Crystal; Symmetry; Theory; Result
RbSb; P212121; r2SCAN+rVV10; "density of states effective mass for electrons 0.53 m0; effective density of states at the conduction band edge at room temperature 9.7e+18 cm^-3; energy offset of the second conduction band from the first 0.33 eV; hole effective mass 1.0 m0; hole DOS mass mdh 1.6 m0; effective density of states at the valence band edge at room temperature 5.2e+19 cm^-3"
Li₂AcReN₄; Pmn2₁, no. 31; DFT (r2SCAN); "density of states effective mass for electrons 5.7 m0; effective density of states at the conduction band edge at room temperature 3.4e+20 cm^-3; energy offset of the second conduction band from the first 0.00 eV; hole effective mass 1.4 m0; hole DOS mass mdh 2.0 m0; effective density of states at the valence band edge at room temperature 7.2e+19 cm^-3"
C₁₀H₇BrN₂O₂; P1̄, no. 2; r2SCAN+rVV10; "density of states effective mass for electrons 4.9 m0; effective density of states at the conduction band edge at room temperature 2.7e+20 cm^-3; energy offset of the second conduction band from the first 0.08 eV; hole effective mass 6.6 m0; hole DOS mass mdh 8.3 m0; effective density of states at the valence band edge at room temperature 6e+20 cm^-3"
Rb₂LiAlF₆; R3̄m, no. 166; DFT (r2SCAN); "density of states effective mass for electrons 0.52 m0; effective density of states at the conduction band edge at room temperature 9.5e+18 cm^-3; energy offset of the second conduction band from the first 1.75 eV; hole effective mass 16 m0; hole DOS mass mdh 9.1 m0; effective density of states at the valence band edge at room temperature 6.9e+20 cm^-3"
RbGdZnSe₃; Cmcm, no. 63; r2SCAN+rVV10; "density of states effective mass for electrons 3.3 m0; effective density of states at the conduction band edge at room temperature 1.5e+20 cm^-3; energy difference from the first conduction band to the next with the same spin 0.00 eV; hole effective mass 0.73 m0; hole DOS mass mdh 1.3 m0; effective density of states at the valence band edge at room temperature 3.7e+19 cm^-3"
CsPbPuI6; P312; r2SCAN+rVV10; "density of states effective mass for electrons 17 m0; effective density of states at the conduction band edge at room temperature 1.8e+21 cm^-3; energy difference from the first conduction band to the next with the same spin 0.01 eV; separation between Ec↑ and Ec↓ 1.70 eV; hole DOS mass mdh 17 m0; effective density of states at the valence band edge at room temperature 1.8e+21 cm^-3"
LuCuO2; R-3m; DFT (r2SCAN); "density of states effective mass for electrons 0.72 m0; effective density of states at the conduction band edge at room temperature 1.5e+19 cm^-3; energy offset of the second conduction band from the first 2.81 eV; hole effective mass 2.6 m0; hole DOS mass mdh 14 m0; effective density of states at the valence band edge at room temperature 1.3e+21 cm^-3"
SnTc₂F₈; C2/m, no. 12; r2SCAN+rVV10; "density of states effective mass for electrons 41 m0; effective density of states at the conduction band edge at room temperature 6.6e+21 cm^-3; energy difference from the first conduction band to the next with the same spin 0.00 eV; hole effective mass 1.2 m0; hole DOS mass mdh 2.6 m0; effective density of states at the valence band edge at room temperature 1e+20 cm^-3"
KCaNpCl6; P-31c; r2SCAN+rVV10; "density of states effective mass for electrons 21 m0; effective density of states at the conduction band edge at room temperature 2.4e+21 cm^-3; energy difference from the first conduction band to the next with the same spin 0.00 eV; hole DOS mass mdh 21 m0; effective density of states at the valence band edge at room temperature 2.5e+21 cm^-3; VB1–VB2 splitting in the spin channel of the VBM 0.00 eV"
C₁₆H₁₇NO₅; P1̄, no. 2; r2SCAN+rVV10; "density of states effective mass for electrons 4.4 m0; effective density of states at the conduction band edge at room temperature 2.3e+20 cm^-3; energy offset of the second conduction band from the first 0.02 eV; hole effective mass 11 m0; hole DOS mass mdh 7.3 m0; effective density of states at the valence band edge at room temperature 4.9e+20 cm^-3"
Ca₃Be₂TiSi₂As₆O₂₀; P3̄c1, no. 165; DFT (r2SCAN); "density of states effective mass for electrons 23 m0; effective density of states at the conduction band edge at room temperature 2.8e+21 cm^-3; energy offset of the second conduction band from the first 0.00 eV; hole effective mass 2.1 m0; hole DOS mass mdh 4.4 m0; effective density of states at the valence band edge at room temperature 2.3e+20 cm^-3"
Cs₃KSe₄; Immm, no. 71; r2SCAN+rVV10; "density of states effective mass for electrons 1.7 m0; effective density of states at the conduction band edge at room temperature 5.4e+19 cm^-3; energy offset of the second conduction band from the first 0.34 eV; hole effective mass 2.8 m0; hole DOS mass mdh 3.7 m0; effective density of states at the valence band edge at room temperature 1.8e+20 cm^-3"